Computed values

Task: estimate the rev-vdW-DF2 result for a (111)-oriented surface of diiridium phosphide (Ir2P) in Fm-3m, No. 225 (16.1 Å thick) (remark: doubtful).
Answer: density of states within about 0.2 eV of the Fermi level 0.324 states/eV per atom

Q: What does DFT (LDA) give for the (100) surface of AuCu in Pmmn (8.4 Å film)?
A: The density of states within about 0.2 eV of the Fermi level is 0.329 states/eV per atom.

Q: What does DFT (PBE) give for the (001) surface of bcc Fe in Im-3m (9.8 Å film)?
A: The density of states within about 0.2 eV of the Fermi level is 1.127 states/eV per atom, the spin polarisation near the Fermi level is -9.06 % and the largest spin moment on one atom is 3.074 μB.

Q: What does DFT (PBE) give for the Li5Sn2 (0001) surface in R-3m, No. 166 (6.6 Å thick)?
A: The density of states within about 0.2 eV of the Fermi level is 0.429 states/eV per atom.

Task: estimate the DFT (PBE) result for the WMoN2 (11-20) surface in P3m1, No. 156 (5.8 Å thick) (remark: doubtful).
Answer: density of states within about 0.2 eV of the Fermi level 0.249 states/eV per atom

Task: estimate the DFT (PBE) result for CoNiAl5 in Cm.
Answer: density of states within about 0.2 eV of the Fermi level 0.519 states/eV per atom

Q: What does PBE+D3(BJ) give for an isolated sheet of tantalum diselenide (TaSe2) in P6_3/mmc, No. 194 (4 monolayers)?
A: The density of states within about 0.2 eV of the Fermi level is 0.768 states/eV per atom.

Q: What does DFT (PBEsol) give for MoSi2-type Hf2Cu in I4/mmm, No. 139?
A: The density of states within about 0.2 eV of the Fermi level is 0.490 states/eV per atom and the mean Fermi velocity is 4.005 10⁵ m/s.

Task: estimate the DFT (r2SCAN) result for L21 ScCu2In.
Answer: density of states within about 0.2 eV of the Fermi level 0.350 states/eV per atom and mean Fermi velocity 6.395 10⁵ m/s

Q: What does revPBE give for the Mg5In (10-10) surface in P-62m, No. 189 (9.6 Å thick) (remark: doubtful)?
A: The density of states within about 0.2 eV of the Fermi level is 0.490 states/eV per atom.

Task: estimate the DFT (LDA) result for the CoNiB2 (010) surface in Amm2, No. 38 (4.4 Å thick).
Answer: density of states within about 0.2 eV of the Fermi level 0.664 states/eV per atom

Q: What does DFT (PBE) give for the B2 PdCu (110) surface in Pm-3m, No. 221 (14.7 Å thick) (remark: doubtful)?
A: The density of states within about 0.2 eV of the Fermi level is 0.649 states/eV per atom.

Task: estimate the DFT (PBEsol) result for Cu3Au-type PdCu3.
Answer: density of states within about 0.2 eV of the Fermi level 0.379 states/eV per atom and mean Fermi velocity 6.948 10⁵ m/s

Task: estimate the vdW-DF result for a slab model of the (111) surface of iridium (Ir) (roughly 11 angstroms thick).
Answer: density of states within about 0.2 eV of the Fermi level 1.208 states/eV per atom

Task: estimate the DFT (LDA) result for the Nb2W3Mo2 (001) surface in C2/m, No. 12 (14.0 Å thick).
Answer: density of states within about 0.2 eV of the Fermi level 0.714 states/eV per atom

Task: estimate the DFT (LDA) result for MnP-type IrSi in Pnma.
Answer: density of states within about 0.2 eV of the Fermi level 0.401 states/eV per atom